* SnGeBi4Te8 [C2/m], sheet, 2 layers: rev-vdW-DF2 calculated minimum direct band gap 0.564 eV
* ordered NiGe0.5Si0.5 [Pmc2_1], (010) facet, slab thickness = 16.9 Å: PBEsol surface energy per unit area 2.25 J m-2
* NaCl, (110)-oriented film, approx. thickness 8 Å, Ag instead of the outermost Na: HSE06@PBE ionization energy 7.76 eV
* SnSiO4 [P-421m]: PBEsol+D3(BJ) calculated minimum direct band gap 2.091 eV